DFT results

Q: What does PBE give for LaYCr₂O₆ [R3, #146] (at 5 GPa)?
A: The volume per atom is 11.3 Å³ per atom.

Task: estimate the PET-OMat-S (machine-learned potential) result for gamma-TiAl [P4/mmm].
Answer: volume per atom 16.2 Å³ per atom

Task: estimate the SevenNet-l3i5+D3(BJ) (machine-learned potential) result for Na2SnO2 [P212121].
Answer: formation energy from the elements -1.51 eV/atom

Q: What does PBE give for K2LiFeP2 [Ibam]?
A: The total magnetic moment per atom is 0.00 Bohr magnetons per atom.